Simulation summary

Task: estimate the r2SCAN+rVV10 result for VIr5 [#123] (remark: doubtful: it includes the strain energy of another functional's geometry).
Answer: formation energy per atom -0.2 eV per atom

Task: estimate the r2SCAN+rVV10 result for ordered In0.5Ga0.5S0.25Se0.75 [#6] (remark: doubtful: it includes the strain energy of another functional's geometry).
Answer: formation energy per atom -0.7 eV per atom

Task: estimate the GGA-PBEsol result for magnesium tellurite molybdate [#149].
Answer: formation energy per atom -1.8 eV per atom

Q: What does PET-OMAD-S (machine-learned potential) give for NaVCl6 [#148]?
A: The formation energy per atom is -1.2 eV per atom.

Q: What does MACE-MPA-0 (machine-learned potential) give for ordered Na0.5Li1.5Se [#115]?
A: The formation energy per atom is -1.2 eV per atom.

Q: What does BEEF-vdW give for Ag2ZnSiSSe3 [#8]?
A: The formation energy per atom is -0.4 eV per atom.

Q: What does optB88-vdW give for TaSi [Pnma] (remark: doubtful: it includes the strain energy of another functional's geometry)?
A: The formation energy per atom is -0.3 eV per atom.

Task: estimate the PET-OMat-S (machine-learned potential) result for Zr2Pt2GaAs [#122].
Answer: formation energy per atom -1.0 eV per atom

Q: What does GGA-PBEsol give for C40 VSi2 [P6222]?
A: The formation energy per atom is -0.6 eV per atom.
In the lab, it shows a formation enthalpy of -125.52 kJ/mol (298 K).

Task: estimate the TM result for Zr4O [Pm-3m].
Answer: formation energy per atom -1.2 eV per atom

Q: What does PET-OMAD-S (machine-learned potential) give for RbMgAuTe2 [#67]?
A: The formation energy per atom is -0.7 eV per atom.

Q: What does PET-OMat-S (machine-learned potential) give for CaMn2As2 [#164] (remark: not the ground state)?
A: The formation energy per atom is -0.5 eV per atom.

Task: estimate the GGA-PBEsol result for Mg2Cd4TeSSe4 [C2/m].
Answer: formation energy per atom -0.7 eV per atom

Q: What does GGA-PBEsol give for Cs3SO4H [P-43m]?
A: The formation energy per atom is -1.5 eV per atom.

Q: What does RPA@r2SCAN give for KHCl2 [#166]?
A: The formation energy per atom is -1.3 eV per atom.

Task: estimate the WC result for V4CoAg [P4/mmm] (remark: doubtful: it includes the strain energy of another functional's geometry).
Answer: formation energy per atom 0.1 eV per atom